First-principles data

| Formula | Symmetry | Case | Method | Remark | Surface formation energy [J/m^2] |
|---|---|---|---|---|---|
| rhombohedral LiRuGe | R-3m | (0001)-oriented surface | r²SCAN | - | 0.18 |
| orthorhombic LuSeCl | Pmmn | (001)-oriented surface | r2SCAN+rVV10 | - | 0.12 |
| tetragonal YCuOSe | P4/nmm | (001)-oriented surface | r2SCAN+rVV10 | may be polar | 1.82 |
| rhombohedral Er₃Pt₂ | R-3 | (10-11)-oriented surface | r²SCAN | - | 1.09 |